First-principles data

Formula & Functional & Remark & Result \\
\hline
amorphous 76.6SiO2–17TiO2–6.4Al2O3 (mol%) & r²SCAN+rVV10 & a learned potential made the glass; this method failed its lab check; its conductivities tend to be low & Allen–Feldman thermal conductivity κ_AF at T = 100 K 0.458 W/m-K; Allen–Feldman thermal conductivity κ_AF at T = 150 K 0.634 W/m-K; Allen–Feldman thermal conductivity κ_AF at T = 200 K 0.755 W/m-K; Allen–Feldman thermal conductivity κ_AF at T = 250 K 0.843 W/m-K; Allen–Feldman thermal conductivity κ_AF at T = 400 K 0.999 W/m-K; Allen–Feldman thermal conductivity κ_AF at T = 500 K 1.06 W/m-K \\
amorphous Si56C44 (2.342 g/cm3) & r²SCAN+rVV10 & a learned potential made the glass; this method failed its lab check; its conductivities tend to be low & Allen–Feldman thermal conductivity κ_AF at T = 100 K 0.411 W/m-K; Allen–Feldman thermal conductivity κ_AF at T = 150 K 0.623 W/m-K; Allen–Feldman thermal conductivity κ_AF at T = 200 K 0.764 W/m-K; Allen–Feldman thermal conductivity κ_AF at T = 250 K 0.858 W/m-K; Allen–Feldman thermal conductivity κ_AF at T = 400 K 0.998 W/m-K; Allen–Feldman thermal conductivity κ_AF at T = 500 K 1.04 W/m-K \\
amorphous 95.8SiO2–4.2P2O5 (mol%) & r²SCAN+rVV10 & a learned potential made the glass; this method failed its lab check; its conductivities tend to be low & Allen–Feldman thermal conductivity κ_AF at T = 600 K 1.05 W/m-K \\
amorphous Ge17Se48Te35 & r²SCAN+rVV10 & a learned potential made the glass; this method failed its lab check; its conductivities tend to be low & Allen–Feldman thermal conductivity κ_AF at T = 100 K 0.120 W/m-K; Allen–Feldman thermal conductivity κ_AF at T = 150 K 0.124 W/m-K; Allen–Feldman thermal conductivity κ_AF at T = 200 K 0.126 W/m-K; Allen–Feldman thermal conductivity κ_AF at T = 250 K 0.127 W/m-K; Allen–Feldman thermal conductivity κ_AF at T = 400 K 0.128 W/m-K; Allen–Feldman thermal conductivity κ_AF at T = 500 K 0.129 W/m-K \\
amorphous 53Ta2O5–47Bi2O3 (mol%) & r²SCAN+rVV10 & a learned potential made the glass; this method failed its lab check; its conductivities tend to be low & Allen–Feldman thermal conductivity κ_AF at T = 600 K 0.708 W/m-K \\
amorphous 29Ta2O5–71TeO2 (mol%) & r²SCAN+rVV10 & a learned potential made the glass; this method failed its lab check; its conductivities tend to be low & Allen–Feldman thermal conductivity κ_AF at T = 600 K 0.635 W/m-K \\
amorphous 54ZnO–26GeO2–20WO3 (mol%) & r²SCAN+rVV10 & a learned potential made the glass; this method failed its lab check; its conductivities tend to be low & Allen–Feldman thermal conductivity κ_AF at T = 600 K 0.654 W/m-K \\
amorphous 53.8Ta2O5–46.2ZrO2 (mol%) & r²SCAN+rVV10 & a learned potential made the glass; this method failed its lab check; its conductivities tend to be low & Allen–Feldman thermal conductivity κ_AF at T = 100 K 0.382 W/m-K; Allen–Feldman thermal conductivity κ_AF at T = 150 K 0.523 W/m-K; Allen–Feldman thermal conductivity κ_AF at T = 200 K 0.625 W/m-K; Allen–Feldman thermal conductivity κ_AF at T = 250 K 0.700 W/m-K; Allen–Feldman thermal conductivity κ_AF at T = 400 K 0.827 W/m-K; Allen–Feldman thermal conductivity κ_AF at T = 500 K 0.868 W/m-K \\
amorphous 24.2Al2O3–43.5SiO2–32.3BaO (mol%) & r²SCAN+rVV10 & a learned potential made the glass; this method failed its lab check; its conductivities tend to be low & Allen–Feldman thermal conductivity κ_AF at T = 100 K 0.359 W/m-K; Allen–Feldman thermal conductivity κ_AF at T = 150 K 0.489 W/m-K; Allen–Feldman thermal conductivity κ_AF at T = 200 K 0.580 W/m-K; Allen–Feldman thermal conductivity κ_AF at T = 250 K 0.645 W/m-K; Allen–Feldman thermal conductivity κ_AF at T = 400 K 0.757 W/m-K; Allen–Feldman thermal conductivity κ_AF at T = 500 K 0.795 W/m-K \\
amorphous C38H33Si29 (2.379 g/cm3) & r²SCAN+rVV10 & a learned potential made the glass; this method failed its lab check; its conductivities tend to be low & Allen–Feldman thermal conductivity κ_AF at T = 600 K 1.24 W/m-K \\
amorphous 68.4SiO2–15.1Li2O–10.5B2O3–5.9La2O3 (mol%) & r²SCAN+rVV10 & a learned potential made the glass; this method failed its lab check; its conductivities tend to be low & Allen–Feldman thermal conductivity κ_AF at T = 100 K 0.378 W/m-K; Allen–Feldman thermal conductivity κ_AF at T = 150 K 0.526 W/m-K; Allen–Feldman thermal conductivity κ_AF at T = 200 K 0.631 W/m-K; Allen–Feldman thermal conductivity κ_AF at T = 250 K 0.707 W/m-K; Allen–Feldman thermal conductivity κ_AF at T = 400 K 0.841 W/m-K; Allen–Feldman thermal conductivity κ_AF at T = 500 K 0.890 W/m-K \\
amorphous Ge16Te50S34 & r²SCAN+rVV10 & a learned potential made the glass; the alloy has partly unmixed; this method failed its lab check; its conductivities tend to be low & Allen–Feldman thermal conductivity κ_AF at T = 600 K 0.134 W/m-K \\
amorphous C90B5N5 (3.092 g/cm3) & r²SCAN+rVV10 & a learned potential made the glass; this method failed its lab check; its conductivities tend to be low & Allen–Feldman thermal conductivity κ_AF at T = 100 K 0.461 W/m-K; Allen–Feldman thermal conductivity κ_AF at T = 150 K 0.910 W/m-K; Allen–Feldman thermal conductivity κ_AF at T = 200 K 1.38 W/m-K; Allen–Feldman thermal conductivity κ_AF at T = 250 K 1.83 W/m-K; Allen–Feldman thermal conductivity κ_AF at T = 400 K 2.81 W/m-K; Allen–Feldman thermal conductivity κ_AF at T = 500 K 3.21 W/m-K \\
amorphous 65.3La2O3–34.7ZrO2 (mol%) & r²SCAN+rVV10 & a learned potential made the glass; this method failed its lab check; its conductivities tend to be low & Allen–Feldman thermal conductivity κ_AF at T = 100 K 0.429 W/m-K; Allen–Feldman thermal conductivity κ_AF at T = 150 K 0.562 W/m-K; Allen–Feldman thermal conductivity κ_AF at T = 200 K 0.648 W/m-K; Allen–Feldman thermal conductivity κ_AF at T = 250 K 0.703 W/m-K; Allen–Feldman thermal conductivity κ_AF at T = 400 K 0.782 W/m-K; Allen–Feldman thermal conductivity κ_AF at T = 500 K 0.804 W/m-K \\
amorphous Ga32In24Sn24Zn20 oxide & r²SCAN+rVV10 & a learned potential made the glass; this method failed its lab check; its conductivities tend to be low & Allen–Feldman thermal conductivity κ_AF at T = 600 K 0.901 W/m-K \\
amorphous 58ZnO–24SnO2–18MgO (mol%) & r²SCAN+rVV10 & a learned potential made the glass; this method failed its lab check; its conductivities tend to be low & Allen–Feldman thermal conductivity κ_AF at T = 600 K 0.905 W/m-K \\
amorphous C62N16Si14H8 (2.370 g/cm3) & r²SCAN+rVV10 & a learned potential made the glass; this method failed its lab check; its conductivities tend to be low & Allen–Feldman thermal conductivity κ_AF at T = 600 K 1.65 W/m-K \\
amorphous Si0.76Zr0.24O1.333N0.444 & r²SCAN+rVV10 & a learned potential made the glass; this method failed its lab check; its conductivities tend to be low & Allen–Feldman thermal conductivity κ_AF at T = 100 K 0.389 W/m-K; Allen–Feldman thermal conductivity κ_AF at T = 150 K 0.550 W/m-K; Allen–Feldman thermal conductivity κ_AF at T = 200 K 0.665 W/m-K; Allen–Feldman thermal conductivity κ_AF at T = 250 K 0.750 W/m-K; Allen–Feldman thermal conductivity κ_AF at T = 400 K 0.906 W/m-K; Allen–Feldman thermal conductivity κ_AF at T = 500 K 0.963 W/m-K \\
amorphous As44Sb17Si9Se30 & r²SCAN+rVV10 & a learned potential made the glass; this method failed its lab check; its conductivities tend to be low & Allen–Feldman thermal conductivity κ_AF at T = 100 K 0.135 W/m-K; Allen–Feldman thermal conductivity κ_AF at T = 150 K 0.143 W/m-K; Allen–Feldman thermal conductivity κ_AF at T = 200 K 0.146 W/m-K; Allen–Feldman thermal conductivity κ_AF at T = 250 K 0.147 W/m-K; Allen–Feldman thermal conductivity κ_AF at T = 400 K 0.149 W/m-K; Allen–Feldman thermal conductivity κ_AF at T = 500 K 0.150 W/m-K \\
amorphous 42.1In2O3–16.7Al2O3–25.4ZnO–15.9SnO2 (mol%) & r²SCAN+rVV10 & a learned potential made the glass; this method failed its lab check; its conductivities tend to be low & Allen–Feldman thermal conductivity κ_AF at T = 600 K 0.896 W/m-K \\
amorphous 45.1SiO2–22La2O3–32.9HfO2 (mol%) & r²SCAN+rVV10 & a learned potential made the glass; this method failed its lab check; its conductivities tend to be low & Allen–Feldman thermal conductivity κ_AF at T = 600 K 0.728 W/m-K \\
amorphous Ge50Ga16S34 & r²SCAN+rVV10 & a learned potential made the glass; this method failed its lab check; its conductivities tend to be low & Allen–Feldman thermal conductivity κ_AF at T = 100 K 0.259 W/m-K; Allen–Feldman thermal conductivity κ_AF at T = 150 K 0.291 W/m-K; Allen–Feldman thermal conductivity κ_AF at T = 200 K 0.306 W/m-K; Allen–Feldman thermal conductivity κ_AF at T = 250 K 0.314 W/m-K; Allen–Feldman thermal conductivity κ_AF at T = 400 K 0.324 W/m-K; Allen–Feldman thermal conductivity κ_AF at T = 500 K 0.326 W/m-K \\
amorphous Si50Al40Ge10 oxide & r²SCAN+rVV10 & a learned potential made the glass; this method failed its lab check; its conductivities tend to be low & Allen–Feldman thermal conductivity κ_AF at T = 100 K 0.454 W/m-K; Allen–Feldman thermal conductivity κ_AF at T = 150 K 0.642 W/m-K; Allen–Feldman thermal conductivity κ_AF at T = 200 K 0.774 W/m-K; Allen–Feldman thermal conductivity κ_AF at T = 250 K 0.869 W/m-K; Allen–Feldman thermal conductivity κ_AF at T = 400 K 1.03 W/m-K; Allen–Feldman thermal conductivity κ_AF at T = 500 K 1.09 W/m-K \\
amorphous 78.8SnO2–15.2In2O3–6.1Ga2O3 (mol%) & r²SCAN+rVV10 & a learned potential made the glass; this method failed its lab check; its conductivities tend to be low & Allen–Feldman thermal conductivity κ_AF at T = 600 K 0.938 W/m-K \\
amorphous 90HfO2–5GeO2–5TeO2 (mol%) & r²SCAN+rVV10 & a learned potential made the glass; this method failed its lab check; its conductivities tend to be low & Allen–Feldman thermal conductivity κ_AF at T = 100 K 0.395 W/m-K; Allen–Feldman thermal conductivity κ_AF at T = 150 K 0.547 W/m-K; Allen–Feldman thermal conductivity κ_AF at T = 200 K 0.664 W/m-K; Allen–Feldman thermal conductivity κ_AF at T = 250 K 0.751 W/m-K; Allen–Feldman thermal conductivity κ_AF at T = 400 K 0.892 W/m-K; Allen–Feldman thermal conductivity κ_AF at T = 500 K 0.936 W/m-K \\
amorphous As42Te39Se19 & r²SCAN+rVV10 & a learned potential made the glass; this method failed its lab check; its conductivities tend to be low & Allen–Feldman thermal conductivity κ_AF at T = 600 K 0.135 W/m-K \\
amorphous As38Se37Te25 & r²SCAN+rVV10 & a learned potential made the glass; this method failed its lab check; its conductivities tend to be low & Allen–Feldman thermal conductivity κ_AF at T = 100 K 0.129 W/m-K; Allen–Feldman thermal conductivity κ_AF at T = 150 K 0.135 W/m-K; Allen–Feldman thermal conductivity κ_AF at T = 200 K 0.137 W/m-K; Allen–Feldman thermal conductivity κ_AF at T = 250 K 0.139 W/m-K; Allen–Feldman thermal conductivity κ_AF at T = 400 K 0.140 W/m-K; Allen–Feldman thermal conductivity κ_AF at T = 500 K 0.140 W/m-K \\
amorphous Al0.38Si0.28Sr0.2Hf0.14O1.131N0.319 & r²SCAN+rVV10 & a learned potential made the glass; this method failed its lab check; its conductivities tend to be low & Allen–Feldman thermal conductivity κ_AF at T = 600 K 0.889 W/m-K \\
amorphous 88.3HfO2–8.4Al2O3–3.4La2O3 (mol%) & r²SCAN+rVV10 & a learned potential made the glass; this method failed its lab check; its conductivities tend to be low & Allen–Feldman thermal conductivity κ_AF at T = 600 K 0.977 W/m-K \\
amorphous Sb25As14Se61 & r²SCAN+rVV10 & a learned potential made the glass; this method failed its lab check; its conductivities tend to be low & Allen–Feldman thermal conductivity κ_AF at T = 600 K 0.164 W/m-K \\
amorphous Zr0.79La0.21O1.599N0.198 & r²SCAN+rVV10 & a learned potential made the glass; this method failed its lab check; its conductivities tend to be low & Allen–Feldman thermal conductivity κ_AF at T = 600 K 1.04 W/m-K \\
amorphous Sb28Ge10Se52S10 & r²SCAN+rVV10 & a learned potential made the glass; this method failed its lab check; its conductivities tend to be low & Allen–Feldman thermal conductivity κ_AF at T = 600 K 0.156 W/m-K \\